Simulation summary

Formula	Case	Method	Remark	⁵⁷Fe hyperfine principal value of smallest magnitude [MHz]	Intermediate-magnitude eigenvalue of the iron-57 hyperfine A-tensor [MHz]	Largest-magnitude principal value of the ⁵⁷Fe hyperfine tensor [MHz]	⁵⁷Fe Fermi contact hyperfine term due to core spin polarization [MHz]
anatase (titanium dioxide)	iron replacing titanium, charge +1, spin 3/2, about D2d symmetry, nucleus: Fe with 6 O at 1.85 to 1.86 Å, part of the defect and with the most spin	hybrid DFT (HSE06)	transition-metal guests' couplings missed their lab check; a lower, rearranged state exists; the orbital term is left out, and may be large	-15.0	-15.0	-15.0	-32.8